At the r²SCAN+rVV10 level, C18H16O3 (No. 2) shows an electron effective mass m_n* (density of states) of 10 m_0, a N_c at 300 K of 8.2e+20 cm^-3, an energy separation between the two lowest conduction bands of 0.00 eV, a m_h* of 33 m_0, an effective hole mass for density of states calculations of 15 m_0 and a valence band effective density of states N_v at 300 K of 1.4e+21 cm^-3.
At the r²SCAN+rVV10 level, C16H10Cl4O6Zn (No. 2) shows an electron effective mass m_n* (density of states) of 4.6 m_0, a N_c at 300 K of 2.5e+20 cm^-3, an energy separation between the two lowest conduction bands of 0.06 eV, a m_h* of 12 m_0, an effective hole mass for density of states calculations of 6.9 m_0 and a valence band effective density of states N_v at 300 K of 4.5e+20 cm^-3.
According to r²SCAN+rVV10, Rb2DyTmSe4 (P2/m) has an electron effective mass m_n* (density of states) of 1.2 m_0, a N_c at 300 K of 3.2e+19 cm^-3, an energy separation between the two lowest conduction bands of 0.00 eV, a m_h* of 0.70 m_0, an effective hole mass for density of states calculations of 1.4 m_0 and a valence band effective density of states N_v at 300 K of 4.2e+19 cm^-3.
At the r²SCAN+rVV10 level, RbK2TlCl4 (P2/m) shows an electron effective mass m_n* (density of states) of 0.74 m_0, a N_c at 300 K of 1.6e+19 cm^-3, an energy separation between the two lowest conduction bands of 0.72 eV, a m_h* of 4.1 m_0, an effective hole mass for density of states calculations of 5.4 m_0 and a valence band effective density of states N_v at 300 K of 3.1e+20 cm^-3.